Task: estimate the DFT (r2SCAN) result for the point defect Pd_{Ge} in rutile germanium dioxide in P42/mnm, no. 136 (lowest-energy structure taken separately for each charge) (remark: not checked against measurements).
Answer: transition level ε(0/-) measured from the VBM 2.23 eV, pressure coefficient of the (0/-1) transition level relative to the valence band maximum 35 meV/GPa and pressure coefficient of the depth of the (0/-1) charge transition level below the conduction band edge 17 meV/GPa

Task: estimate the DFT (r2SCAN) result for Sb on Si's site next to Sb on Si's site in diamond cubic Si in Fd-3m (net spin 0 μB at charge +2 and 1 μB at charge +1) (remark: the pair isn't bound at some charges; depends on the cell's size; this method missed its lab check).
Answer: transition level ε(2+/+) measured from the VBM 0.55 eV and transition level ε(2+/+) measured down from the CBM 0.22 eV

Q: What does rev-vdW-DF2 give for Al_ad on free-standing ML β-Sb (remark: its spin or shape changed in this method; such values missed their lab check)?
A: The transition level ε(+/0) measured from the VBM is -0.12 eV, the transition level ε(+/0) measured down from the CBM is 1.34 eV, the defect level ε(+1/0) with respect to the vacuum level is -5.08 eV, the transition level ε(0/-) measured from the VBM is 0.92 eV, the transition level ε(0/-) measured down from the CBM is 0.30 eV and the defect level ε(0/-1) with respect to the vacuum level is -4.04 eV.

Q: What does hybrid DFT (HSE06) give for the (As_{N} + Ga_{i}) complex in α-gallium nitride (lowest-energy structure taken separately for each charge) (remark: not checked against measurements)?
A: The transition level ε(3+/+) measured from the VBM is 2.02 eV, the pressure coefficient of the (+3/+1) transition level relative to the valence band maximum is 19 meV/GPa and the pressure coefficient of the depth of the (+3/+1) charge transition level below the conduction band edge is 19 meV/GPa.